Calculated properties

Formula, Symmetry, System, Functional, Remark, Result
aluminum nitride (AlN), -, pair made of a vacancy on the Al sublattice and Mg incorporated on the Al sublattice, PBE0, Mg_Al–v_Al(-4) may not be converged; Mg_Al–v_Al can rearrange into a lower defect, ε(3−/4−) − Ev 3.77 eV
TiO2-II, Pbcn, "Cr on Ti's site, in the growth that favours it most", r2SCAN with HSE06 band edges, -, E_form at the VBM (q = +2) -2.54 eV; E_form at the VBM (q = +1) -1.11 eV; E_form at the VBM (q = 0) 0.46 eV; E_form at the VBM (q = -1) 2.36 eV